{"formula": "tetragonal H5 Mg1 Rb3", "sg": "I4/mcm, No. 140", "case": "hole carriers", "xc": "r²SCAN + SOC", "Seebeck coefficient at 600 K (doping 1e+18 per cm³) [μV/K]": 624, "Seebeck coefficient at 600 K (doping 1e+19 per cm³) [μV/K]": 427, "Seebeck coefficient at 600 K (doping 1e+20 per cm³) [μV/K]": 235, "Seebeck coefficient at 600 K (doping 1e+21 per cm³) [μV/K]": 80}
{"formula": "half-Heusler YNiBi", "xc": "r²SCAN", "remark": "signs depend on the cell's orientation", "electrons' part of the Pockels coefficient (r41) [pm/V]": 8.12}